DFT results

CH3CH2I* → C2H5* + I* on Mo(110) precovered with 5.3 I/nm², in-plane cell area 1.12 nm² / harmonic transition-state theory on optB88-vdW//rev-vdW-DF2 (remark: the same calculation in rev-vdW-DF2 missed its lab check on clean surfaces' barriers; the layer rearranges into a higher form than its reference, and a lower one may exist) / log10 of the backward rate constant in s⁻¹ (300 °C, per site at unit coverages): 1.1